Simulation summary

Cr2 Fe1 S3 Se1 in Imm2; r2SCAN meta-GGA; magnetisation: 0.18 T
C<sub>18</sub>H<sub>26</sub>CuN<sub>4</sub>O<sub>4</sub>S<sub>2</sub> in P-1; r²SCAN+rVV10; magnetisation: 0.024 T